[DFT (r2SCAN)] Mn₄Cu₂Ga₂N in P4/mmm, No. 123: volume that the moments add = 14.79 %, magnetic deformation = 3.28 %
[DFT (r2SCAN)] MgSi in P21/m, interstitial Ni: binding energy of one added Ni atom = 0.47 eV, volume that one added Ni atom takes up = 10.0 Å³, change of the cell's net moment with one Ni atom added = 0.00 μB
[r2SCAN+rVV10] Bi₅Ga₂O₁₂ in C2/m, No. 12, (310) surface plane: surface energy = 0.76 J/m2
[DD-RSH-CAM with spin-orbit coupling] Li₄Sn₃O₈ in R3̄m, No. 166: computed excess of the least direct gap over the band gap by DD-RSH-CAM = 0.00 eV